Simulation summary

| Compound | Symmetry | System | Theory | Result |
|---|---|---|---|---|
| orthorhombic intermetallic RuIr₅ | Cmmm | - | DFT-r2SCAN | length of lattice vector a 3.832 angstrom; lattice parameter b 11.50 angstrom; cell length c 3.833 angstrom; calculated density 20.88 g/cc; mean distance to the closest neighbouring atom 2.696 angstrom; shortest interatomic distance d_min 2.691 angstrom |
| monoclinic VTaO₄ (vanadium tantalum oxide) | C2/m | neutral Ta vacancy, supercell of 36 atoms | MS0 | total spin moment per cell 7 Bohr magnetons; maximum local spin moment 1.685 Bohr magnetons |
| orthorhombic HfAs (hafnium arsenide) | Cmcm | (110) facet, 10.0 Å thick film | MS0 | computed electronic band gap 0.00 eV |
| TiMoN | I41md | (110) surface, 4.4 Å film | DFT-r2SCAN | E_surf 2.86 J m-2 |